DFT results

Q: What does transition-state theory on r2SCAN+rVV10 (no better than guessing on published processes) give for the initial uptake of MoCl5 after the inhibitor butylphosphonic acid (100 Pa; a layer with a one-molecule gap in each cell wherever it stays) on pristine TiN(100) against an amorphous SiO2 surface carrying 4.1 OH groups per nm² (precursor at 10 Pa) (remark: this method missed its lab check on sticking probabilities; first steps on ideal surfaces, not a film's selectivity; one patch of a glass that a learned potential made; the limits are for a further step that takes 1 s or no time; the slab has a lower form; this approach missed its lab check on selectivity; uptake on TiN(100) is rough)?
A: The lower bound of log10 of the TiN(100)-to-SiO2 uptake-rate ratio at 400 °C is -0.7, the lower bound of log10 of the TiN(100)-to-SiO2 uptake-rate ratio at 550 °C is -1.4, the log10 of the TiN(100)/SiO2 uptake rate ratio, upper limit, at 400 °C is 0.8 and the log10 of the TiN(100)/SiO2 uptake rate ratio, upper limit, at 550 °C is 0.1.